First-principles data

Formula, System, Method, Remark, Initial-state O 1s core-level binding energy shift relative to the O average in the defect-free film [eV], Change in the atom's initial-state O 1s binding energy on introducing the defect [eV]
amorphous InGaZnO4 (cooled at 3 K/ps), "O atom (bonded to 3 Ga; 2.48 Å from the defect) at interstitial H (charge -1; as a hydroxyl; nearest metals Ga at 2.4 Å, In at 2.5 Å, In at 2.8 Å, In at 3.2 Å and Zn at 3.3 Å)", r²SCAN, "not checked against measurements; a learned potential made the glass; it may ionize in a larger cell; metals trap two of the electrons, and in HSE06 such forms are almost never as stable as charge +1; includes a lasting rearrangement of the glass; without the cell's charged background, about 0.2 eV higher per unit of positive charge; with the core hole its sign may differ", -0.26, -0.08